Simulation summary

The band of the umbrella of CH3 bonded to Si (one mode per cell) at the reacting site after the step SiH3CH3(g) → SiH2CH3* + H* (at two bonded surface atoms (bare Ge and bare Ge)) on otherwise hydrogen-covered germanium (110) face (lateral cell size 1.4 nm²) was studied in DFT (PBEsol) (remark: not checked against measurements; the product may have lower forms), where its IR intensity per cell with the field normal to the surface equals 4.2 km/mol.
The band of the rock of CH3 bonded to Mo and Si (the 3rd highest in wavenumber of 3 such; one mode per cell) at the reacting site after the step SiHMe3 → SiMe3* + H* on clean Mo(110) (lateral cell size 1.1 nm²) was studied in rev-vdW-DF2 (remark: not checked against measurements; the product may have lower forms), where its IR intensity per cell with the field normal to the surface equals 0.0 km/mol.
Within DFT (PBEsol), the band of the antisymmetric C-H stretch of CH3 bonded to Si (6 modes per cell) at the reacting site before the step SiMe3* → SiMe2* + Me* (earlier: SiMe3(NMe2) dissociates at its bond to NMe2) on clean Ir(111) (lateral cell size 1.0 nm²) (remark: not checked against measurements) is found to have an IR intensity per cell with the field normal to the surface of 15 km/mol.
The band of the N-C stretch of CH2 bonded to C and N (mixed with the N-C stretch of CH3 bonded to N; the higher in wavenumber of 2 such; one mode per cell) at the reacting site before the step (O)2Hf(NEtMe)2* + H2O → (O)2Hf(NEtMe)(OH)* + HNEtMe (earlier: Hf(NEtMe)4 binds at O-H and loses NEtMe as HNEtMe, then the grafted group loses NEtMe as HNEtMe to another O-H) on amorphous SiO2 surface model (OH coverage = 4.1 nm⁻²) (lateral cell size 1.5 nm²) was studied in DFT (PBEsol) (remark: not checked against measurements; one small patch, and a learned potential made the glass), where its IR intensity per cell with the field normal to the surface equals 0.8 km/mol.
Within DFT (PBEsol), the band of the O-H stretch of hydrogen-bonded OH bonded to two Al (the lower in wavenumber of 2 such; one mode per cell) at the reacting site before the step O-H* + HfCl4 → O-HfCl3* + HCl on amorphous Al2O3 surface model (OH coverage = 7.2 nm⁻²) (lateral cell size 1.1 nm²) (remark: not checked against measurements; one small patch, and a learned potential made the glass; other bonds also changed, which the equation doesn't show) is found to have an IR intensity per cell with the field normal to the surface of 69 km/mol.
The band of the torsion of SH bonded to Zn (mixed with the torsion of SH2 bonded to Zn; one mode per cell) at the reacting site before the step S-H* + HfCl4 → S-HfCl3* + HCl on one-third dissociated H2S monolayer on zinc-blende ZnS(110) (one molecule per surface Zn, fragments SH and H) (lateral cell size 1.2 nm²) was studied in r2SCAN+rVV10 (remark: not checked against measurements; less sure, as it couples to atoms that were held), where its IR intensity per cell with the field normal to the surface equals 0.1 km/mol.
Within r2SCAN+rVV10, the band of the bend of GeH bonded to three Si (2 modes per cell) at the reacting site after the step H* + H* → H2(g) (with one atom from each of two neighbouring top atoms that aren't dimerised (SiH-H and GeH-H); each site atom also has an outer H) on Si(001)-(2×1):H surface (lateral cell size 2.4 nm²) (remark: not checked against measurements; the product may have lower forms) is found to have an IR intensity per cell with the field normal to the surface of 0.3 km/mol.
Within r2SCAN+rVV10, the band of the symmetric N-H stretch of NH2 bonded to Si (one mode per cell) at the reacting site after the step N-H* + Hf(NEtMe)4 → N-Hf(NEtMe)3* + HNEtMe on (0001)-oriented β-Si3N4 with 6.0 NH2 and 6.0 NH surface species per nm² (lateral cell size 1.5 nm²) (remark: not checked against measurements; the product may have lower forms) is found to have an IR intensity per cell with the field normal to the surface of 0.8 km/mol.
Within DFT (PBEsol), the band of the antisymmetric Ru-C stretch of CH2 bonded to C and Ru (mixed with the skeletal bend at C bonded to three C and Ru; torsion of CH3 bonded to C; 2 modes per cell) at the reacting site after the step Ru(dmbd)(CO)3 → Ru(dmbd)(CO)2* + CO* (dmbd = 2,3-dimethylbutadiene) on clean W(110) (lateral cell size 1.1 nm²) (remark: not checked against measurements; the product may have lower forms) is found to have an IR intensity per cell with the field normal to the surface of 0.2 km/mol.
Within r2SCAN+rVV10, the band of the rock of CH3 bonded to N (the highest in wavenumber of 3 such; 2 modes per cell) at the reacting site after the step SiMe2(NMe2)2 → SiMe2(NMe2)* + NMe2* on bare m-HfO2(-111) (lateral cell size 1.3 nm²) (remark: not checked against measurements; the product may have lower forms) is found to have an IR intensity per cell with the field normal to the surface of 25 km/mol.
Within DFT (PBEsol), the band of the wag of CH2 bonded to C and S (mixed with the rock of CH3 bonded to C; one mode per cell) at the reacting site after the step EtSH → SEt* + H* (EtSH dissociates at a bond to H) on bare Co(0001) (0.8 nm² cell) (remark: not checked against measurements; the product may have lower forms) is found to have an IR intensity per cell with the field normal to the surface of 8.6 km/mol.
The band of the antisymmetric C-H stretch of CH3 bonded to C (mixed with the antisymmetric C-H stretch of CH2 bonded to C and Zn; the lower in wavenumber of 2 such; 3 modes per cell) at the reacting site after the step ZnEt2 → ZnEt* + Et* on Ru(0001) with 0.25 ML of O in hcp hollows, (2×2) (lateral cell size 1.0 nm²) was studied in rev-vdW-DF2 (remark: not checked against measurements; the product may have lower forms), where its IR intensity per cell with the field normal to the surface equals 16 km/mol.
The band of the Mo-O stretch of O bonded to Cu and Mo (one mode per cell) at the reacting site after the step MoO2Cl2 → MoO2Cl* + Cl* on clean Cu(110) (lateral cell size 1.1 nm²) was studied in r2SCAN+rVV10 (remark: not checked against measurements; the product may have lower forms), where its IR intensity per cell with the field normal to the surface equals 12 km/mol.
The band of the C-C stretch of CH3 bonded to C (mixed with the rock of CH3 bonded to C; the 2nd highest in wavenumber of 3 such; one mode per cell) at the reacting site before the step O-H* + O-SiH2(NHtBu)* → (O)2SiH2* + tBuNH2 (earlier: SiH2(NHtBu)2 binds at O-H and loses NHtBu as tBuNH2) on amorphous InGaZnO4 with 6.9 OH per nm² (1.2 nm² cell) was studied in r2SCAN+rVV10 (remark: not checked against measurements; one small patch, and a learned potential made the glass), where its IR intensity per cell with the field normal to the surface equals 0.1 km/mol.
Within r2SCAN+rVV10, the band of the symmetric C-H stretch of CH2 bonded to C and N (one mode per cell) at the reacting site after the step Si-H* + Hf(NEtMe)4 → Si-Hf(NEtMe)3* + HNEtMe on (2×1)-reconstructed Si0.5Ge0.5(100) surface with each dimer atom capped by a single H (lateral cell size 1.2 nm²) (remark: not checked against measurements; one random arrangement of the alloy; the product may have lower forms) is found to have an IR intensity per cell with the field normal to the surface of 11 km/mol.
Within DFT (PBEsol), the band of the symmetric N-C stretch of CH3 bonded to N (one mode per cell) at the reacting site after the step SiMe3(NMe2) → SiMe3* + NMe2* on clean Au(111) (lateral cell size 1.2 nm²) (remark: not checked against measurements; the real surface's full reconstruction is left out; the product may have lower forms) is found to have an IR intensity per cell with the field normal to the surface of 10 km/mol.
Within DFT (PBEsol), the band of the rock of CH3 bonded to O (2 modes per cell) at the reacting site before the step OMe* → O* + CH3* (earlier: OMe is adsorbed alone) on clean Rh(111) (lateral cell size 1.0 nm²) (remark: not checked against measurements) is found to have an IR intensity per cell with the field normal to the surface of 0.0 km/mol.
Within r2SCAN+rVV10, the band of the Ga-H stretch of GaH bonded to three N (2 modes per cell) at the reacting site before the step H* + H* → H2(g) (at two neighbouring top atoms (Ga-H and Ga-H); with H on three top atoms in four) on H-covered Al0.25Ga0.75N(0001) (lateral cell size 1.0 nm²) (remark: not checked against measurements) is found to have an IR intensity per cell with the field normal to the surface of 50 km/mol.
Within DFT (PBEsol), the band of the Pt-O stretch of O bonded to Mo and Pt (mixed with the skeletal bend at Mo bonded to Cl, two O and three Pt; one mode per cell) at the reacting site after the step MoO2Cl2 → MoO2Cl* + Cl* on clean Pt(111) (lateral cell size 1.1 nm²) (remark: not checked against measurements; the product may have lower forms) is found to have an IR intensity per cell with the field normal to the surface of 6.2 km/mol.